First-principles data

* reaction SiH4* → SiH3* + H* on Si-terminated tetragonal MoSi2(112) precovered with 3.6 (Cp) per nm², slab cell with a surface area of 1.65 nm²: optB88-vdW//rev-vdW-DF2 (remark: the same calculation in rev-vdW-DF2 missed its lab check on clean surfaces' barriers; the layer rearranges into a higher form than its reference, and a lower one may exist; the barrier may be too high, as the path starts above the reactants' lowest state; the search may have missed a lower arrangement of the layer) reverse activation energy relative to the separately adsorbed products 1.17 eV
* indium gallium zinc oxide (P2/m, #10), nearest-neighbor N$_\text{O}$–W$_\text{In}$ pair, Ga and Zn ordered in rows, charge +1, spin 1/2, on the In site with 6 O at a mean 2.19 Å and the O site with 1 Ga and 3 In at a mean 2.15 Å, about Cs symmetry, nucleus: Zn with 4 O at 1.96 to 2.02 Å, 3.64 Å from the atom with the most spin, mean of 2 alike: HSE06 (remark: sensitive to the k-mesh) ⁶⁷Zn quadrupolar coupling constant C$_Q$ 5.77 MHz, η$_{EFG}$ 0.22, Voronoi spin population of the atom 0.001 electrons, PAW-sphere s spin population of the atom 0.001 electrons, l = 1 component of the spin population in the atom's PAW sphere 0.001 electrons
* F-43m AlSb with [Si_Al] = 1.1×10²¹ cm⁻³ (6.25% of Al sites), periodically arranged neutral impurities, cell dimensions from r2SCAN+rVV10 for the undoped crystal, no spin-orbit interaction: TASK on r2SCAN geometries (remark: not checked against measurements; one dopant per cell can't show mixed charge states) free carriers per dopant in the host bands 0.00
* free-standing (101) slab of tetragonal (P42/nmc) ZrO$_2$ with 6 cation layers, indexed on a 3.6 × 3.6 × 5.2 Å cell, with 2 H2O taken up on each face, doped with 2 Y for Zr and 1 O vacancy per 45 Å² cell, dopants in the second cation layer: LDA on r2SCAN+rVV10 geometries (remark: not checked against measurements; includes a lasting rearrangement of the host) energy of solution of cubic bixbyite Y$_2$O$_3$ with formation of monoclinic ZrO$_2$ -0.501 eV per Y
* CH$_3$F on Al/Cu-terminated η2-CuAl(001) (axis setting b < c < a): optB88-vdW//rev-vdW-DF2 (remark: the same calculation in rev-vdW-DF2 missed its lab check) adsorption energy, with more negative values meaning stronger binding -0.43 eV, E$_{form}$ (ref. CH$_4$(g), HF(g), H$_2$(g)) 0.65 eV
* amorphous Ga-Zn oxide (Ga:Zn = 2:1), Ga atom (bonded to 4 O; 2.06 Å from the defect) at an O vacancy (charge +2; the missing O was bonded to 3 Ga; nearest metals Ga at 1.9 Å, Ga at 1.9 Å, Ga at 2.1 Å, Ga at 3.2 Å and Zn at 3.5 Å): HSE06 on r2SCAN geometries (remark: such values missed their lab check; a learned potential made the glass; includes a lasting rearrangement of the glass; the sign means little, as η is near 1) ⁷¹Ga QCC (C_Q) -19.4 MHz
* reaction CH$_3$C(O)OOH + SiH(NH$_2$)$_2$(SiH$_3$) → CH$_3$COOH + SiH(NH$_2$)$_2$(OSiH$_3$) in aqueous solution, undissociated species, c = 1 mol/L, pure H2O as implicit solvent only: DLPNO-CCSD(T)/CBS//B3LYP-D4 plus ωB97M-V/SMD solvation (remark: checked against only a few measurements) reaction Gibbs energy Δ$_r$G at 25 °C -554.4 kJ mol⁻¹
* bare zinc-blende ZnS(110), etch step CH2F2(g) → CH2F (on 1 S) + F (on 1 Zn) (CH2F2 breaking its C-F bond), 1.22 nm² cell: RPBE//r2SCAN+rVV10 (remark: not checked against measurements) adsorption energy of the unreacted molecule (negative = exothermic) 0.10 eV, ΔE from the separated reactants to the product 0.59 eV
* Zr single atom on defective free-standing 1H-MoTe$_2$ monolayer with one missing Mo atom, at the relaxed adatom position: r2SCAN+rVV10 Q$_B$(Zr) 1.32 e, Zr magnetic moment (Hirshfeld) 0.67 μ_B, total magnetic moment 2 μ_B, minimum Zr–Te distance 2.66 Å
* amorphous SiOCN with 11% H (modelled as Si40O40N18C10H14), reaction Si-O + HCl → Si-Cl + H-O of one molecule with one Si-O bond, at one 1.6 Å bond picked as typical, with the attacked Si bonded to 4 O, and the leaving O to 2 Si at an angle of 142° to the bond, in the product: r2SCAN+rVV10 (remark: the glass is a bond-switching model; the attacked bond doesn't fully break) Si···O separation of the attacked centre and the leaving atom 1.80 Å, Si–Cl_mol distance at the attacked Si 2.24 Å, d(Cl_molecule–H_transferred) 2.50 Å, distance between the leaving-group oxygen and the transferring hydrogen 1.03 Å
* formation of cyclo[C(CH$_2$C)CHCHCHCH]* and H* from cyclo[C(CH$_2$CH)CHCHCHCH]* on the Ir(100) facet: optB88-vdW//rev-vdW-DF2 (remark: the same calculation in rev-vdW-DF2 missed its lab check) reaction barrier measured from the adsorbed reactant 0.72 eV
* single W adatom on Ta(110) with 0.25 ML Cu substituted into the top layer: transition-state theory on PBEsol with r2SCAN+rVV10's prefactor (remark: not checked against measurements; the added element's arrangement is assumed) adatom hop rate per path along the easy diffusion direction at 25 °C 1.7e-12 s⁻¹, adatom hop rate per path along the easy diffusion direction at 100 °C 1.3e-07 s⁻¹, adatom hop rate per path along the easy diffusion direction at 250 °C 0.048 s⁻¹, adatom hop rate per path along the easy diffusion direction at 400 °C 59 s⁻¹
* a free-standing (001) film of 6 cation layers cut from polar orthorhombic (Pca21) Hf0.5Zr0.5O2, polar axis c, Hf and Zr in alternate planes, 1×2 cell, with 2 × (OH⁻ added on the positive face and H⁺ added on the negative face), doped with 1 Ce for Hf per 53 Å² cell, dopants in the outermost cation layer at the polarization's positive face: one-shot HSE06 on r2SCAN+rVV10 orbitals and geometries (remark: not checked against measurements) incorporation energy per Ce dopant from fluorite-structure CeO$_2$, with monoclinic HfO$_2$ as by-product -0.258 eV per Ce
* hydroxylated monoclinic HfO$_2$($\bar{1}$11) with 2.3×10¹⁴ cm⁻² terminal and 2.3×10¹⁴ cm⁻² bridging OH groups, reaction O-H* + ZrCl4 → O-ZrCl3* + HCl (first ligand exchange), in-plane supercell area 1.31 nm²: transition-state theory on RPBE//r2SCAN+rVV10 (remark: r2SCAN+rVV10 missed its lab check on barriers; a lower path may exist; other bonds change too) log10[k(100 °C)/s⁻¹], starting from the adsorbed state 3.5, log10[k(200 °C)/s⁻¹], starting from the adsorbed state 5.5, log10[k(300 °C)/s⁻¹], starting from the adsorbed state 6.8, log10[k(400 °C)/s⁻¹], starting from the adsorbed state 7.7
* P63mc 4H-SiC with 1.56% substitution of Si by Mn (7.6×10²⁰ cm⁻³), dopants: neutral and periodic, site: quasi-cubic, neighbors: 4 C, lattice: undoped r2SCAN, site symmetry: 3m, SOC: off: LAK on r2SCAN geometries (remark: not checked against measurements; another form is close in energy, and other methods may prefer it) calculated centroid of the lowest majority-spin in-gap impurity band above the VBM 1.34 eV, calculated E$_{IB}$,bottom − E$_V$ for the lowest majority-spin impurity band in the gap 1.17 eV, calculated top of the lowest impurity band in the majority-spin channel in the band gap, measured from the valence band maximum 1.47 eV, electron occupancy of the lowest spin-up (majority) impurity band in the gap 50 %, Mn site-projected fraction of the lowest majority-channel impurity band in the gap 47 %, projection onto Mn's neighbours of the lowest-lying spin-majority in-gap impurity band 26 %
* Si vacancy with added H near the interface of HfO2/SiO2 on Si(001), 3.0 Å into the silicon from its upper (001) interface with SiO$_2$ (interface 1): HSE06 (remark: one site in one model; this method missed its lab check) A$_{iso}$(29Si) of the atom with the highest spin population, q = -2 -520.5 MHz
* interstitial H in amorphous In2O3 (in cells of 150 atoms), independent structural model 6 with 150 atoms: r²SCAN (remark: a learned potential made the glass; the activation energy is too high, to judge by measurements on In-Ga-Zn oxides) percolation threshold energy for long-range hopping above the most stable site, charge state +1 1.48 eV
* bare InAs(110) surface, C atom (in C6H18HfN3; bonded to 3 H and N; one of 6 alike) of the adsorbed product of the step Hf(NMe2)4 → Hf(NMe2)3* + NMe2*, adsorbate coverage of 0.64 per nm²: r2SCAN ΔSCF on r2SCAN+rVV10 geometries (remark: not checked against measurements; the product may have lower forms) core-level C 1s binding-energy shift relative to C bonded to 3 H and N in gaseous Hf(NMe2)4, a mean over 8 such atoms -0.53 eV, initial state contribution to the C 1s XPS shift relative to C bonded to 3 H and N in Hf(NMe2)4 vapour, mean of 8 such atoms 0.79 eV, final-state relaxation contribution to the C 1s BE shift with respect to C bonded to 3 H and N in the gas-phase tetrakis(dimethylamido)hafnium molecule, averaged over 8 such atoms -1.32 eV
* reaction Ti(N(CH3)2)3* → Ti(N(CH3)2)2* + N(CH3)2* on Si/Ti-terminated C54-TiSi2(131) (axes a < b < c): rev-vdW-DF2 r(Ti···N) of the scissile bond in the transition structure 2.89 Å, transition-state imaginary-mode wavenumber with immobile slab atoms, sign dropped 48 cm^-1, total net Bader charge of the adsorbed species in the TS geometry -0.49 e, zero-point energy correction to the forward activation energy 0.00 eV
* HCOOH* → HCOO* + H* on Ru(0001) with 3.1 Me-amd per nm², 1.59 nm² cell, Me-amd: N,N'-dimethylacetamidinate: rev-vdW-DF2 (remark: this method missed its lab check on clean surfaces' barriers; it binds differently on the clean surface; the clean surface's cell may differ in width) ΔΔE_TS (covered − clean, each vs. gas phase) 0.13 eV
* N vacancy near the Si$_3$N$_4$/polar-GaN interfaces, 1.8 Å from the N-face GaN (000$\bar{1}$) interface (interface 2) into the amorphous Si$_3$N$_4$, bonded to 3 Si: HSE06 (remark: one site in one model; this method missed its lab check; includes rebonding) E$_T$,vert(+2→+1) − E$_V$(GaN) 3.17 eV, reorganization energy in the final charge state, q = +2 → +1 1.55 eV, E$_T$,vert(+1→+2) − E$_V$(GaN) 0.35 eV, reorganization energy in the final charge state, q = +1 → +2 1.27 eV, ΔQ (+2/+1) 11.8 amu^½ Å
* 4H-carborundum, complex of Cl substituting for C and vanadium substituting for Si, 4H polytype, charge +3, spin 1/2, on the quasi-cubic site of C and the quasi-cubic site of Si, about Cs symmetry, nucleus: V with 4 C at 1.88 to 2.22 Å, 1 Cl at 2.47 Å and 3 Si at 2.57 to 2.62 Å, part of the defect and with the most spin: HSE06 (remark: transition-metal guests' couplings missed their lab check; the orbital term is left out, and may be large) ⁵¹V HFC tensor eigenvalue with the smallest absolute value -31.0 MHz, second-strongest principal component of the vanadium-51 hyperfine coupling -31.5 MHz, principal ⁵¹V hyperfine coupling constant of largest magnitude -303 MHz, core-polarization contribution to the isotropic ⁵¹V hyperfine coupling constant -237 MHz
* dimerized Si(100)-(2×1) with one terminal Si-H bond per dimer atom, etch step (*Si)2(*SiH)Si• + CH3F(g) → (*Si)2(*SiH)SiF + CH3(g) (the dangling bond taking F from CH3F), A$_{cell}$ = 1.18 nm²: transition-state theory on HSE06-D3(BJ)//r2SCAN+rVV10 with a ωB97M-V cluster correction (remark: r2SCAN+rVV10 missed its lab check on barriers; semilocal DFT tends to lower or remove radicals' barriers) log10(r/s⁻¹) for barrier crossing per vacant site from the gas at 1 Torr and 25 °C -10.1, log10(r/s⁻¹) for barrier crossing per vacant site from the gas at 1 Torr and 250 °C -4.1, log10(r/s⁻¹) for barrier crossing per vacant site from the gas at 1 Torr and 600 °C -0.6, log base 10 of the per-second reaction rate constant of the adsorbed species at 25 °C -3.5, log base 10 of the per-second reaction rate constant of the adsorbed species at 250 °C 3.5
* hydroxylated wurtzite ZnO(0001), with 5.6 bridging OH per nm², band of the Hf-O stretch of O bonded to Hf and Zn (one mode per cell) at the reacting site after the step O-H* + HfCl4 → O-HfCl3* + HCl, 1.1 nm² cell: rev-vdW-DF2 (remark: not checked against measurements; the slab has an unscreened polarization field; the product may have lower forms) IR intensity per cell with the field normal to the surface 64 km/mol